First-principles data

According to MACE-MPA-0 (machine-learned potential), the Zn-Al compound Zn₃Al (R-3m) has a heat of formation of 0.02 eV atom⁻¹.
According to HSE06, the Ti-Ta-Mo compound Ti₂TaMo₃ (Pm) has a mean atomic volume of 16.0 Å³ per atom.
At the MACE-MPA-0 (machine-learned potential) level, CaPtGe (calcium platinum germanide) (P6₃/mmc) shows a C44 of 36.22 GPa, a Poisson's ratio (Voigt–Reuss–Hill average) of 0.305, a v_L (polycrystal) of 3.604 km/s, a speed of sound (shear waves, polycrystal) of 1.908 km/s and a Debye temperature derived from elastic moduli of 228.9 K.
According to PET-OMAD-S (machine-learned potential), Ti₄ZnInO₂ (titanium zinc indium oxide) (P-6m2) (under biaxial strain of -2.4% in the (10-10) plane) has a strain energy of 12.14 meV atom⁻¹ and a direction-averaged in-plane stress σ_ip (positive for tension) of -5.975 GPa.
According to LDA, aluminium phosphide (P4₂/mnm) has a lowest optical phonon frequency at Γ (imaginary shown as negative) of 40.79 cm^-1, an average electronic part of the relative permittivity of 8.109, a directionally averaged long-wavelength refractive index of 2.848 and a birefringence n_∥ − n_⊥ relative to the optic axis of -0.051. Experimentally, AlP (F-43m) has an electronic permittivity of 7.54 and a refractive index of 3.03 (near the band gap wavelength).
According to HSE06, strontium tellurate (R-3m) has a calculated minimum direct band gap of 2.605 eV.
According to rMS-RPBEl, LaCu4Zn2 (I4/mmm) (remark: doubtful: it includes the strain energy of another functional's geometry) has a heat of formation of -0.20 eV atom⁻¹.
At the r2SCAN+rVV10 level, 2H-molybdenum ditelluride (P6₃/mmc) (under biaxial strain of -2% in the (0001) plane) shows a strain energy of 10.66 meV atom⁻¹ and a direction-averaged in-plane stress σ_ip (positive for tension) of -3.303 GPa.